DFT results

Calculations on ZrGeO4 (space group P-421m) with PBE+U yield a mean electron effective mass of 0.76 m_e.
With PBE, we obtain for Ga4SbAs2P (space group P-42m) a lattice constant a of 5.816 Å, a lattice constant c of 5.794 Å, a density of 4.927 g/cm³, a mean distance to the nearest neighbour of 2.478 Å, a shortest distance from As to its first shell of neighbours of 2.507 Å and a longest distance from As to its first shell of neighbours of 2.507 Å.
With SevenNet-0+D3(BJ) (machine-learned potential), we obtain for CuAu-ordered GaInSb2 a volume of 31.8 Å³/atom.
With r2SCAN, we obtain for Pb6S5Se (space group C2/m) ((001) biaxial strain, ε = -1.5%) a lattice constant a of 18.25 Å, a lattice constant b of 4.186 Å, a lattice constant c of 8.584 Å, a density of 7.692 g/cm³, a mean distance to the nearest neighbour of 2.951 Å and a shortest distance from Pb to its first shell of neighbours of 2.941 Å.